monoclinic PdCa2P3 in P21/c by r²SCAN -> Pd 4d orbital occupancy per atom 9.4, occupied Pd 4d band center relative to the Fermi level -3.43 eV, P 3p orbital occupancy per atom 4.0, occupied P 3p band center relative to the Fermi level -3.53 eV
monoclinic Al3Y2Si2 in C2/m by r²SCAN -> R at λ = 450 nm 58 %, R at λ = 550 nm 57 %, R at λ = 633 nm 57 %, R at λ = 650 nm 57 %
tetragonal SnGaMg2 in P4/mmm by r²SCAN -> worst-axis resistivity scaling figure of merit ρ0 × λ 9.27 ×10⁻¹⁶ Ω m²
cubic RuFeHfSi in F-43m by r²SCAN -> E_f -0.55 eV per atom
monoclinic IrHoSr2O6 in C2/m by r²SCAN (remark: 4f levels left out) -> DOS at the Fermi level (SOC included) 0.19 per eV per atom
orthorhombic CuBaSb2 in Cmcm by r²SCAN+rVV10 -> ⟨q_Bader⟩(Ba) 1.28 e, ⟨q_Bader⟩(Cu) -0.10 e, ⟨q_Bader⟩(Sb) -0.59 e
tetragonal ZnNi3La2P4 in P-4m2 by r²SCAN -> ε2 at 0.5 eV excluding the intraband (Drude) term 57, ε2 at 0.75 eV excluding the intraband (Drude) term 38, ε2 at 1 eV excluding the intraband (Drude) term 23, ε2 at 1.25 eV excluding the intraband (Drude) term 16, ε2 at 1.5 eV excluding the intraband (Drude) term 14, ε2 at 2 eV excluding the intraband (Drude) term 17
monoclinic VMnTlF6 in C2 by r²SCAN+U shifted to the HSE06 gap -> photon energy at which the direct absorption coefficient reaches 1 μm⁻¹ 3.61 eV, calculated absorption onset energy minus bandgap 0.11 eV, photon energy at which the direct absorption coefficient reaches 10 μm⁻¹ 7.62 eV, direct absorption coefficient at 589 nm 0.00 per μm, maximum theoretical PV efficiency for a 0.5-micrometer-thick absorber (direct absorption only) 0.5 %